Computed values

With Boltzmann equation in r2SCAN, we obtain for tetragonal Zn4TeSe2S in I-42m a share of the lattice thermal conductivity that is tunnelling between modes at 300 K by the Boltzmann equation in r2SCAN of 0.98 %, a ratio of the best direction's lattice thermal conductivity to the worst's at 300 K by the Boltzmann equation in r2SCAN of 1.04, a lattice thermal conductivity in r2SCAN at 300 K in the worst direction of 12.5 W/(m K), a mean width of the phonons, as a share of their frequency, at 300 K by the Boltzmann equation in r2SCAN of 1.19 % and a mean lattice thermal conductivity at 300 K by the Boltzmann equation in r2SCAN of 12.60 W/(m K). With DFT-r2SCAN, we obtain for Ba4Ag3In in Pmm2 a resistivity at 300 K of a square wire 8 nm wide in r2SCAN, with any correction for spin-orbit coupling of 63.4 μΩ cm, a Drude lifetime of the electrons at 300 K of 10.8 fs, a phonon-limited resistivity at 77 K by Ziman's formula in r2SCAN, with any correction for spin-orbit coupling of 16.49 μΩ cm, a plasma energy in r2SCAN of 2.53 eV, a rise of the phonon-limited resistivity with temperature at 300 K in r2SCAN, with any correction for spin-orbit coupling of 0.338 % per K and a ratio of the highest to the lowest resistivity by direction in r2SCAN, with any correction for spin-orbit coupling of 4.43.